SrNbIr(100) slab (P4/nmm), slab thickness = 9.1 Å by HSE06 -> E_vac − EF 3.19 eV
Au6InSn3(110) slab (Cmc21), slab thickness = 13.9 Å by optB88-vdW -> E_vac − EF 4.54 eV
LaNi4Zn2 (I4/mmm), (101) surface, 11.7 Å film by WC -> E_vac − EF 4.08 eV
Mg4PdBi, (001) film, about 10 Å thick (on the ordered crystal's own axes), with Cd for the outermost Mg by PBEsol -> E_vac − EF 3.92 eV
ZrAgAl, (001)-oriented slab, thickness: approx. 11 Å, indexing: ordered cell by HISS+SOC -> E_vac − EF 3.87 eV
Sc4FeCo3 (I4/mmm), (100) surface, 6.5 Å film by HSE06 -> E_vac − EF 4.13 eV
LaZn2In(001) slab (Pmma), slab thickness = 23.0 Å by r²SCAN+SOC -> E_vac − EF 3.49 eV
YbAu2(110) slab (I4/mmm), slab thickness = 12.9 Å by LDA -> E_vac − EF 3.82 eV
Ca2RuSi2(010) slab (C2/m), slab thickness = 8.5 Å by r²SCAN+rVV10 -> E_vac − EF 3.42 eV
Sc3Ta2NbC6, (010)-oriented slab, thickness ≈ 14 Å, indexed as {11-20} in the underlying hexagonal cell by PBEsol -> E_vac − EF 3.85 eV
Fe2CoPdNi2, (100)-oriented slab, thickness: approx. 11 Å, indexing: ordered cell by r2SCAN -> E_vac − EF 4.23 eV
AuCu3(100) slab (I4/mmm), slab thickness = 3.7 Å by HSE06 (remark: doubtful) -> E_vac − EF 4.73 eV
Ti2MoAl, (110)-oriented slab, t ≈ 14 Å, outermost Ti atoms replaced with Ta by HSEsol -> E_vac − EF 5.12 eV
Ta5Mo4Pt(110) slab (P4/mmm), slab thickness = 6.8 Å by vdW-DF3-opt2 -> E_vac − EF 4.90 eV
Sc3Cu(001) slab (Pnma), slab thickness = 9.0 Å by r²SCAN+D3(BJ)-ATM -> E_vac − EF 3.80 eV
TaIr2, (010)-oriented slab, t ≈ 12 Å, outermost Ir atoms replaced with Rh by PBEsol -> E_vac − EF 4.78 eV
NbRuP(001) slab (Pnma), slab thickness = 7.1 Å by PBEsol -> E_vac − EF 4.19 eV
ZrTe2 (R-3m), sheet, 2 layers by r²SCAN+D3(BJ) -> E_vac − EF 4.97 eV
ZrTi3Se8 (R-3m), isolated sheet, number of layers: 2 by LDA -> E_vac − EF 5.68 eV
NiCuAl4(10-10) slab (P-3m1), slab thickness = 4.9 Å by r2SCAN -> E_vac − EF 4.47 eV
TiRu3Al2(110) slab (P4/mmm), slab thickness = 8.5 Å by HISS -> E_vac − EF 4.74 eV
ZrIr(001) slab (Cmcm), slab thickness = 8.6 Å by r²SCAN+SOC -> E_vac − EF 4.18 eV
Rh7Al3(110) slab (C2/m), slab thickness = 7.8 Å by PBEsol -> E_vac − EF 4.80 eV
Zr3GaO(100) slab (Cmcm), slab thickness = 6.9 Å by PBEsol -> E_vac − EF 3.23 eV
SrPt2As2(001) slab (P21/c), slab thickness = 13.3 Å by r2SCAN -> E_vac − EF 3.92 eV
RhNiCu2(11-20) slab (R-3m), slab thickness = 6.4 Å by r2SCAN -> E_vac − EF 4.55 eV
V2W (P63/mmc), (10-10) surface, 4.2 Å film by LDA -> E_vac − EF 4.56 eV
MgPtAgGa(110) slab (F-43m), slab thickness = 4.5 Å by PBEsol -> E_vac − EF 3.87 eV
Hf5TaFe4(101) slab (P4/mmm), slab thickness = 9.2 Å by SOGGA -> E_vac − EF 3.92 eV
Zr2BN(001) slab (Cmcm), slab thickness = 12.7 Å by HISS -> E_vac − EF 3.18 eV
La2RhPdGe4 (Amm2), (110) surface, 7.7 Å film by HSE06 -> E_vac − EF 3.66 eV
SrRhBi(010) slab (P21/m), slab thickness = 11.3 Å by HSE06 -> E_vac − EF 3.34 eV